ωB97X-D3(BJ) gives the gas-phase ligand-exchange reaction RuH2F3 + AlH3 → RuH3F2 + AlH2F a Al-H distance (reacting bond in the second reactant) of 1.59 Å, a Al-H Mayer bond order (reacting bond in the second reactant) of 0.95 and a Hirshfeld charge on the Al in the second reactant of 0.49 e.
ωB97X-D3(BJ) predicts that the gas-phase ligand-exchange reaction Al(CH3)2Cl + GeH4 → AlH(CH3)Cl + GeH3CH3 has a Al-H distance (new bond in the first product) of 1.58 Å, a Al-H Mayer bond order (new bond in the first product) of 0.95, a Hirshfeld charge on the Al in the first product of 0.55 e, a Ge-C distance (new bond in the second product) of 1.95 Å, a Ge-C Mayer bond order (new bond in the second product) of 1.06 and a Hirshfeld charge on the Ge in the second product of 0.28 e.